DFT results

HfCr3C2N2 (space group R-3m) was studied in HSE06 (remark: not the ground state), where its computed band gap equals 0.00 eV.
Within HSE06, PtCuO2 (space group P2/m, monoclinic) is found to have a computed band gap of 1.04 eV.
CsCl-type SrSe (space group Pm-3m) was studied in LDA+SOC, where its computed band gap equals 1.17 eV. In experiments on SrSe (NaCl type, Fm-3m), the optical gap is 3.73 eV (300 K, absorption edge).
Within r2SCANh, ZrSnPt2Se8 (space group P1, triclinic) is found to have a computed band gap of 1.15 eV.
Within PBEsol+DMFT, MnSn6 (space group Cmcm, orthorhombic) (P = 2 GPa) is found to have a computed band gap of 0.00 eV.
Sn3Ge12Pb (space group P3m1, trigonal) (-1% [11-20] uniaxial strain) was studied in r2SCAN+D3(BJ), where its computed band gap equals 0.00 eV.
HgCoC4N4Se4 (space group I-4, tetragonal) (under biaxial strain of -1.6% in the (001) plane) was studied in PBEsol (remark: doubtful: it relaxed to a cell whose proportions differ from the given one's by over 8%), where its computed band gap equals 0.86 eV.
BaSr2Lu2O6 (space group I4/mmm, tetragonal) was studied in CAM-B3LYP+SOC, where its computed band gap equals 6.97 eV.